Simulation summary

At the HSE06 with spin–orbit coupling level, Sb8Te9 (space group R-3m) shows a S_undoped(300 K) with DOS scattering of -30 uV/K, a S_undoped(600 K) with DOS scattering of -26 uV/K and a S_undoped(900 K) with DOS scattering of -22 uV/K.